DFT results

Q: What does LDA give for Sn5Ge3O8 (space group P4mm, #99) (P4mm configuration, 33% heteroatomic pairs) (remark: doubtful: it includes the strain energy of another functional's geometry)?
A: The energy relative to the P4mm order with 50% unlike pairs is 5.283 meV/atom.